A Se atom (bonded to 2 H, and to Co of the surface) of intact adsorbed H2Se on clean Si-Co-Si trilayer-terminated CoSi2(111) (coverage 0.91 per nm²) was studied in PBEsol ΔSCF on r2SCAN+rVV10 geometries (remark: its lab check passed, but had no case like this; its calibration, in a metal, may not carry over; at best metastable, as a reacted form is lower), where its EB(Se 3d5/2) (EF = 0, calibrated to one experimental line) equals 55.84 eV.
A Se atom (in Cl2HHfSe; bonded to H and Hf; accepting an H bond from O) of the adsorbed product of the step O-HfCl3* + H2Se → O-HfCl2(SeH)* + HCl (earlier: HfCl4 binds at O-H and loses Cl as HCl) on α-cristobalite SiO2(101) with 4.9 single silanols per nm² (coverage 0.61 per nm²) was studied in PBEsol ΔSCF on r2SCAN+rVV10 geometries (remark: its lab check passed, but had no case like this; its calibration, in a metal, may not carry over; the product may have lower forms), where its Se 3d5/2 core-level binding energy (CLBE, from the surface's pre-adsorption vacuum level, aligned to one measured peak) equals 60.14 eV.
A Se atom (bonded to 2 H, and to Cu of the surface) of intact adsorbed H2Se on pristine Cu(111) (coverage 1.14 per nm²) was studied in PBEsol ΔSCF on r2SCAN+rVV10 geometries (remark: its lab check passed, but had no case like this; its calibration, in a metal, may not carry over), where its EB(Se 3d5/2) (EF = 0, calibrated to one experimental line) equals 55.93 eV.